Computed values

We ran DFT (PBEsol) on the (110) facet of cubic cadmium sulfide in #216 (thickness t = 18.5 Å) and found that its γ_surf is 0.43 J/m².

When the (10-10) facet of wurtzite beryllium oxide (thickness t = 9.3 Å) is calculated with DFT (PBE), the ionization energy is 7.03 eV.

We ran AM05 on a Ge-on-Al substitution (Ge_Al) (next to 6 Al and 6 V) in TiV3Al2C2 (titanium vanadium aluminum carbide) in #156 (1/8 substitution) (remark: doubtful: it includes the strain energy of another functional's geometry) and found that its energy of substitution is -0.11 eV.

When the (001) facet of AgAsO2 in #5 (thickness t = 6.3 Å) is calculated with HSE06@PBE, the CBM depth below vacuum is 2.53 eV.

Experimentally, Ni (P63/mmc) has a = 2.495, c = 4.088 Å (α, hcp, 298 K). When hcp Ni in P63/mmc is calculated with DFT (PBE), the lattice constant a is 2.483 angstrom and the c lattice constant is 4.085 angstrom.

We ran DFT (PBE) on TiSiC2 in #160 and found that its theoretical width of the largest electronic gap close to E_F is 1.320 eV and its theoretical ε(lowest unoccupied) − ε(highest occupied) is 1.320 eV.

We ran DFT (PBEsol) on Ru2PAs in #31 and found that its DOS near E_F (about ±0.2 eV) is 0.581 states/eV per atom, its shear modulus (VRH average) is 73.28 GPa and its aggregate Young's modulus Y (VRH) is 197.7 GPa.

In the lab, bulk AlAs (F-43m) shows a band gap of 2.17 eV (298 K). When the (001) facet of rock-salt aluminum arsenide (thickness t = 15.9 Å) is calculated with WC, the theoretical bandgap is 0.00 eV.

When Ag10P2S8I3Cl in Cm is calculated with DFT (PBE), the D_calc is 5.189 g/cm³, the average distance from each atom to its closest neighbor is 2.388 angstrom, the lattice constant a is 13.15 angstrom, the b is 15.18 angstrom, the c lattice constant is 6.771 angstrom and the cell angle beta (conventional cell) is 120.8 deg.

We ran DFT (PBE) on a neutral vacancy on the Sb sublattice (V_Sb) in NiSbSe in #198 (24 atoms/cell) and found that its DOS near E_F (about ±0.4 eV) is 0.524 states/eV per atom.

We ran DFT (r2SCAN) on tetragonal strontium hafnate and found that its mean atomic volume is 13.6 Å³/atom.

When the (11-20) facet of zinc germanium nitride in #160 (thickness t = 9.5 Å) is calculated with MACE-MPA-0+D3(BJ) (machine-learned potential), the γ_surf is 1.38 J/m².

We ran AM05 on the (100) surface of YAlSi in Cmcm (6.0 Å film) and found that its electron work function is 3.11 eV.

When a free-standing 2D crystal of WMo2S6 (tungsten molybdenum sulfide) in #8 (2 layers thick) is calculated with DFT-LDA (remark: doubtful), the ionization energy is 5.61 eV.

We ran vdW-DF-cx on an Al-on-Ga substitution (Al_Ga) in Li2AuGa intermetallic in #216 (1/8 substitution) (remark: doubtful: it includes the strain energy of another functional's geometry) and found that its energy of substitution is 0.00 eV.

We ran SCAN on the (11-20) facet of C2Si in #156 (thickness t = 4.4 Å) and found that its electron work function is 5.02 eV.